Computed values

orthorhombic AgGaMg₂S₄ (Pmn2₁, no. 31), temperature: 600, bands: hse06, carriers: holes, doping: 19 by r2SCAN's bands fitted to HSE06's (with spin-orbit coupling) => input bandgap (HSE06+SOC) 3.45 eV
tetragonal CsP₃Zn₄ (P4/mmm, no. 123) by r2SCAN's bands fitted to HSE06's (with spin-orbit coupling) => input bandgap (HSE06+SOC) 0.87 eV
tetragonal Ag₂BeGeO₄ (I-4, no. 82) by r2SCAN's bands fitted to HSE06's (with spin-orbit coupling) => input bandgap (HSE06+SOC) 2.14 eV
orthorhombic Ag₂GeS₃ (Cmc2₁, no. 36) by r2SCAN's bands fitted to HSE06's (with spin-orbit coupling) => input bandgap (HSE06+SOC) 1.62 eV